Q: What does LAK on r2SCAN geometries give for an In atom (bonded to 5 O and 1 H; to 6 O without the defect; 2.31 Å from the defect) at an O vacancy holding one H (charge +1; as H on metal; the missing O was bonded to 4 In; nearest metals In at 2.1 Å, In at 2.1 Å, In at 2.4 Å, In at 2.5 Å and Ga at 3.4 Å) in a-InGaO (In:Ga = 2:1) (remark: such values missed their lab check, which had only other elements; a learned potential made the glass)?
A: The C_Q(¹¹⁵In) is 211 MHz.

Q: What does HSE06 on r2SCAN geometries give for an In atom (bonded to 5 O; 3.98 Å from the defect) at an O vacancy (charge +2; the missing O was bonded to 1 In and 2 Ga; nearest metals Ga at 2.0 Å, In at 2.0 Å, Ga at 3.0 Å, Ga at 3.1 Å and Ga at 3.5 Å) in amorphous In-Ga-Zn oxide (In:Ga:Zn = 2:3:1) (remark: such values missed their lab check, which had only other elements; a learned potential made the glass)?
A: The C_Q(¹¹⁵In) is 165 MHz.

Task: estimate the LAK on r2SCAN geometries result for an In atom (bonded to 7 O at 2.16 to 2.32 Å) in amorphous In-Ga oxide (In:Ga = 1:2) (defect-free, quenched sample 6) (remark: such values missed their lab check, which had only other elements; a learned potential made the glass).
Answer: C_Q(¹¹⁵In) -69 MHz

Task: estimate the r2SCAN result for an In atom (bonded to 5 O; 3.61 Å from the defect) at an O vacancy with one H 2.9 Å away (charge -1; as H on metal; the missing O was bonded to 2 In, 1 Ga and 1 Zn; the metals nearest to the vacant site are In at 1.4 Å, Ga at 1.7 Å, In at 2.5 Å, Zn at 2.5 Å and In at 3.6 Å) in amorphous InGaZnO_x (In/Ga/Zn molar ratio 3/1/1) (remark: such values missed their lab check, which had only other elements; a learned potential made the glass; metals trap two of the electrons, and in HSE06 such forms are almost never as stable as charge +1).
Answer: C_Q(¹¹⁵In) -255 MHz and η (EFG) 0.63

Q: What does r2SCAN give for an In atom (bonded to 5 O; 3.86 Å from the defect) at an O vacancy with one H 2.7 Å away (charge -1; as H on metal; the missing O was bonded to 4 Zn; the metals nearest to the vacant site are Zn at 1.6 Å, Zn at 1.7 Å, Zn at 1.7 Å, Zn at 2.8 Å and Zn at 3.1 Å) in a-InZnO (In:Zn = 1:5) (remark: such values missed their lab check, which had only other elements; a learned potential made the glass; metals trap two of the electrons, and in HSE06 such forms are almost never as stable as charge +1)?
A: The C_Q(¹¹⁵In) is 171 MHz and the η (EFG) is 0.83.

Q: What does LAK on r2SCAN geometries give for an In atom (bonded to 6 O; 3.94 Å from the defect) at an O vacancy holding one H (charge +1; as H on metal; the missing O was bonded to 1 In and 2 Zn; nearest metals Zn at 1.8 Å, Zn at 1.9 Å, In at 2.0 Å, In at 3.2 Å and In at 3.7 Å) in a-InZnO (In:Zn = 5:1) (remark: such values missed their lab check, which had only other elements; a learned potential made the glass)?
A: The C_Q(¹¹⁵In) is 339 MHz.

Q: What does HSE06 on r2SCAN geometries give for an In atom (neighbours O at 2.17, 2.19, 2.20, 2.24 and 2.26 Å; H at 1.87 Å; nearest metal Ga at 3.15 Å; 1.87 Å from the defect) at an O vacancy with one H 2.2 Å away (charge -1; as H on metal; the missing O was bonded to 1 In and 2 Ga; the metals nearest to the vacant site are Ga at 1.0 Å, Ga at 1.8 Å, In at 2.7 Å, In at 3.0 Å and Zn at 3.4 Å) in amorphous In-Ga-Zn oxide (In:Ga:Zn = 2:1:1) (remark: such values missed their lab check, which had only other elements; a learned potential made the glass; metals trap two of the electrons, and in HSE06 such forms are almost never as stable as charge +1)?
A: The C_Q(¹¹⁵In) is -172 MHz and the η (EFG) is 0.33.

Q: What does r2SCAN give for an In atom (bonded to 5 O; 3.65 Å from the defect) at an O vacancy with one H 2.6 Å away (charge -1; as H on metal; the missing O was bonded to 3 In; the metals nearest to the vacant site are In at 1.9 Å, In at 2.2 Å, In at 2.3 Å, In at 2.9 Å and Zn at 3.2 Å) in amorphous InGaZnO_x (In/Ga/Zn molar ratio 10/1/1) (remark: such values missed their lab check, which had only other elements; a learned potential made the glass; it may ionize in a larger cell; metals trap two of the electrons, and in HSE06 such forms are almost never as stable as charge +1)?
A: The C_Q(¹¹⁵In) is -144 MHz and the η (EFG) is 0.51.